When a substitutional Cd impurity at the Mg site in a sheet of MgH2O2 (1-in-7 replacement) is calculated with WC, the VBM depth below vacuum is 4.2 eV.

When an alpha-Sn(110) slab in Fd-3m (H-terminated 6.9 Å slab) is calculated with DFT-PBE, the VBM depth below vacuum is 4.6 eV.